First-principles data

At the r2SCAN on HSE06 geometries level, the C-Sn pair (C<sub>O</sub>–Sn<sub>In</sub>) in bixbyite In<sub>2</sub>O<sub>3</sub> (Ia-3, No. 206) (charge 0, spin 1/2, on the In site with 6 O at a mean 2.18 Å, about C1 symmetry, nucleus: In with 5 O at 2.12 to 2.29 Å and 1 C at 2.40 Å, 2.4 Å from the atom with the most spin) shows a ¹¹⁵In nuclear quadrupole coupling constant of 143 MHz and a net unpaired spin inside the atomic Voronoi polyhedron of 0.060 electrons.

According to HSE, the N-vacancy pair (N<sub>O</sub>–V<sub>In</sub>) in ZnGaInO<sub>4</sub> (P2/m, No. 10) (Ga and Zn ordered in rows, charge -1, spin 1/2, on the In site with 6 O at a mean 2.19 Å and the O site with 1 Ga and 3 In at a mean 2.15 Å, about C1 symmetry, nucleus: In with 6 O at 2.08 to 2.31 Å, 3.11 Å from the atom with the most spin) (remark: this charge is never the stable one) has a ¹¹⁵In nuclear quadrupole coupling constant of 181 MHz, a quadrupolar asymmetry parameter η<sub>Q</sub> of 0.47, a net unpaired spin inside the atomic Voronoi polyhedron of 0.002 electrons, a p-projected spin magnetization within the atom's PAW sphere of 0.001 electrons and a d-orbital spin population in the atom's PAW sphere of 0.001 electrons.